Simulation summary

Compound & Symmetry & Theory & Computed electronic band gap [eV] \\
\hline
YLiCs2F6 & Fm-3m & HSE06 & 9.65 \\